the reaction SiH3Cl* → SiH2Cl* + H* on Ni-terminated δ-Ni2Si(100) (axes b < a < c) precovered with 2.9 PF3 per nm², 1.05 nm² cell by optB88-vdW//rev-vdW-DF2 (remark: the same calculation in rev-vdW-DF2 missed its lab check on clean surfaces' barriers; an adsorbed state may be short-lived; it may split as it lands) -> activation energy from the adsorbed reactant 0.01 eV